DFT results

A Ga atom (bonded to 4 O; 1.90 Å from the defect) at an O vacancy (charge +2; the missing O was bonded to 1 In and 2 Ga; nearest metals Ga at 1.9 Å, Ga at 2.0 Å, In at 2.6 Å, In at 3.0 Å and Zn at 3.5 Å) in InGaZnO₄ in a low-density amorphous state at 5.24 g/cm³ was studied in HSE06 on r2SCAN geometries (remark: such values missed their lab check; a learned potential made the glass), where its quadrupole interaction constant C_Q of the ⁷¹Ga nucleus equals 25.3 MHz.